Computed values

Dy3Ni3P4 [I-43d] / DFT-PBE / E_f -1.0 eV/atom
GaSc3N4 [Imma] / DFT-PBE / E_f -1.4 eV/atom